## monoclinic CCl3F3Si [C2/m], at 3 GPa
r2SCAN+D3(BJ) results
remark: without LO-TO splitting
highest optical phonon frequency at Γ: 1217 1/cm

## monoclinic TaNb4MoC3 [Cm]
SevenNet-0 (machine-learned potential) results
remark: without LO-TO splitting
highest optical phonon frequency at Γ: 598 1/cm

## tetragonal ScVCu4Ga2 [P4/mmm]
MACE-MPA-0 (machine-learned potential) results
remark: not the ground state; without LO-TO splitting
highest optical phonon frequency at Γ: 231 1/cm

## Ti5Co4Pt [P4/mmm]
SevenNet-l3i5 (machine-learned potential) results
remark: without LO-TO splitting
highest optical phonon frequency at Γ: 223 1/cm

## tetragonal HfMn2Ni9 [P4/mmm]
GGA-PBEsol results
remark: without LO-TO splitting
highest optical phonon frequency at Γ: 287 1/cm

## triclinic C10H10Br2N2 [P-1]
rVV10 results
remark: without LO-TO splitting
highest optical phonon frequency at Γ: 3137 1/cm

## triclinic C46H26Br6N8O12 [P-1], at 3 GPa
rVV10 results
remark: without LO-TO splitting
highest optical phonon frequency at Γ: 3241 1/cm

## tetragonal RaAgSF [P4/nmm]
PET-MAD-S 1.6 (machine-learned potential) results
remark: without LO-TO splitting
highest optical phonon frequency at Γ: 272 1/cm